Simulation summary

Compound; Method; Shortest bond from adsorbate Ti to surface N [Å]; Shortest bond from adsorbate Ti to surface Ti [Å]; Shortest bond from adsorbate F to surface Ti [Å]; Shortest bond from adsorbate N to surface Ti [Å]; Longest Ti-F bond length within the adsorbate [Å]; Ti-N bond length within the adsorbate [Å]
N/Ti-terminated TiN(100) with adsorbed Ti(NH₂)F₄; rev-vdW-DF2; 2.12; 3.08; 2.04; 2.15; 2.00; 2.06